Mg2SnSiN4 (I-4, tetragonal), -4.5% (001) biaxial strain / DFT (r2SCAN) / strain along the (001) plane normal 5.449 %
HfTaFe4 (P-3m1) / DFT (r2SCAN) / cell volume per atom 14.0 Å^3/atom